## amorphous InGaZnO$_{4}$ with a surface OH density of 6.9 nm⁻², band of the O-H stretch of weakly hydrogen-bonded OH bonded to Ga (one mode per cell) at the reacting site before the step O-H* + SiH3(NiPr2) → O-SiH3* + HNiPr2, A$_{cell}$ = 1.2 nm²
r2SCAN+rVV10 results
remark: such values missed their lab check in r2SCAN+rVV10; one small patch, and a learned potential made the glass
harmonic vibrational wavenumber ν̃: 3688 1/cm
ν̃_harm with H replaced by ²H: 2685 1/cm

## barium difluoride (BaF$_{2}$) in Fm$\bar{3}$m, cubic fluorite phase, [110] tensile loading, zero lateral and shear stresses
DFT (r2SCAN) results
remark: past the first instability in r2SCAN
stored elastic energy at 17.5% elongation: 101.9 meV atom⁻¹
stored elastic energy at 20% elongation: 126.8 meV atom⁻¹
stored elastic energy at 22.5% elongation: 152.5 meV atom⁻¹
stored elastic energy at 25% elongation: 178.5 meV atom⁻¹
stored elastic energy at 27.5% elongation: 204.6 meV atom⁻¹
stored elastic energy at 30% elongation: 230.4 meV atom⁻¹

## Si-H bond cleavage in Si(SiH$_{3}$)$_{3}$-H (Si cluster model) by aqueous HF, associative pathway, 4 additional explicit waters, etchant concentration 1 mol/L
DLPNO-CCSD(T)/CBS//B3LYP-D4 plus ωB97M-V/SMD solvation results
remark: this method missed its lab check; the vibrations don't confirm a saddle
Gibbs activation energy ΔG‡ of TS1 measured from the separate reactants (2 H transfers with formation of the Si-F bond, 25 °C): 103.8 kJ/mol

## amorphous indium gallium zinc oxide with an atomic ratio of In:Ga:Zn = 2:3:1, O atom (bonded to 2 In and 1 Ga; 3.22 Å from the defect) at an O vacancy (charge 0; the missing O was bonded to 1 In and 2 Ga; nearest metals Ga at 1.5 Å, In at 1.9 Å, Ga at 2.4 Å, Ga at 3.3 Å and Ga at 3.7 Å)
DFT (r2SCAN) results
remark: such values missed their lab check; a learned potential made the glass
oxygen-17 quadrupolar coupling C_Q: 4.94 MHz
electric field gradient asymmetry parameter: 0.15

## amorphous In-Zn-O with In:Zn = 5:1, O atom (neighbours In at 2.08 Å (which has 5 O), In at 2.14 Å (6 O), In at 2.21 Å (6 O), In at 2.30 Å (6 O)), quenched sample no. 5, free of defects, convolved with a 1 eV broadening function, energies calibrated on the observed peak of ZnO
LAK with a full core hole on r2SCAN geometries results
remark: such values missed their lab check; a learned potential made the glass
O K-edge onset energy (σ = 0.25 Mb): 531.95 eV
absorption-weighted mean photon energy ⟨E⟩ at the O K edge from 528 to 548 eV: 538.30 eV
energy of the 1st of 2 peaks in the oxygen K-edge X-ray absorption spectrum: 533.8 eV
absorption peak position E$_{peak}$ at the O K edge (peak 2 of 2): 540.0 eV

## perovskite phase of SrTiO$_{3}$, (001) epitaxial film at a biaxial misfit strain of 0%, P1 phase, pseudocubic axes chosen so that a ≤ b
DFT (LDA) results
remark: the same calculation in r2SCAN+rVV10 missed its lab check; functionals disagree on how polar it is; the cell is polar, so this may be a frozen ferroelectric's response; its symmetry isn't settled; r2SCAN+rVV10 missed a lab check of how strain shifts anatase's soft mode; omits the quantum motion that keeps real SrTiO3 non-polar
fractional soft-mode contribution to ε$_{ion}$ along a: 0.59
proportion of the ionic dielectric response along b arising from the soft phonon: 0.72
Δε$_{soft}$/ε$_{ion}$ along c: 0.33

## an adlayer of SiF on Si/Ti-terminated Ti5Si3(0001), 1.44 nm² cell
optB88-vdW//rev-vdW-DF2 results
remark: not checked against measurements; the program warned about an electronic state
adlayer formation energy per adsorbate at 0.7 nm⁻², from HF(g), SiH$_{4}$(g) and H$_{2}$(g): -1.79 eV
adlayer formation energy per adsorbate at 4.2 nm⁻², from HF(g), SiH$_{4}$(g) and H$_{2}$(g): -1.93 eV
adlayer formation energy per adsorbate at 5.6 nm⁻², from HF(g), SiH$_{4}$(g) and H$_{2}$(g): -1.84 eV
adlayer formation energy per adsorbate at 6.3 nm⁻², from HF(g), SiH$_{4}$(g) and H$_{2}$(g): -1.79 eV
adlayer formation energy per adsorbate at 8.3 nm⁻², from HF(g), SiH$_{4}$(g) and H$_{2}$(g): -1.57 eV

## gaseous BMe2(acac)⁺, doublet, cation of: (acetylacetonato)dimethylborane
ωB97X-D3(BJ) results
θ(O–B–O): 114 deg

## pristine tungsten (100) surface, one impact of a neutral 25 eV He atom, projectile launched perpendicular to the surface, aimed to miss one top-layer tungsten atom by 1.45 Å and another by 1.70 Å, 0 K target, depths taken from the highest host atom, negative above it
r2SCAN molecular dynamics results
remark: one trajectory, not a mean
potential energy gained by the system at time 0.4 fs: 0.06 eV
potential energy gained by the system at time 2.3 fs: 0.22 eV
potential energy gained by the system at time 4.1 fs: 0.63 eV
potential energy gained by the system at time 6 fs: 1.62 eV
potential energy gained by the system at time 8 fs: 4.27 eV
potential energy gained by the system at time 10.1 fs: 7.33 eV

## substitutional Sn on the Al site at the Σ3 (111)[1$\bar{1}$0] symmetric tilt grain boundary of CsCl-type RhAl, areal solute density 1/0.61 nm⁻²
DFT-PBEsol results
remark: not checked against measurements; the fracture surfaces are metastable
Rice-Wang embrittlement energy per solute atom, signed negative for embrittlers and positive for cohesion enhancers, solute at its lowest-energy site on either fracture surface: -2.00 eV

## aluminium (Al) in Fm$\bar{3}$m, substitutional-interstitial Ru-N pair (Ru on the Al site), 4.29 Å pair in a 108-site cell, 1 host atom common to both first shells, N–Al coordination number 4
PBEsol on rescaled r2SCAN geometries results
remark: not checked against measurements; may not be converged with the k-mesh
E$_{b}$ (positive if bound): 0.030 eV

## amorphous indium gallium zinc oxide with an atomic ratio of In:Ga:Zn = 1:4:1, O atom (bonded to 1 In, 1 Ga and 1 Zn; 2.82 Å from the defect) at an O vacancy (charge +2; the missing O was bonded to 1 In and 2 Ga; nearest metals Ga at 2.6 Å, In at 2.6 Å, Ga at 2.8 Å, Ga at 3.0 Å and Ga at 3.2 Å)
DFT (r2SCAN) results
remark: not checked against measurements; a learned potential made the glass; without the cell's charged background, about 0.2 eV higher per unit of positive charge; with the core hole its sign may differ
initial-state O 1s core-level binding energy shift relative to the O average in the defect-free film: -0.34 eV
O 1s binding energy shift without final-state effects, relative to the same atom in the absence of the defect: 0.19 eV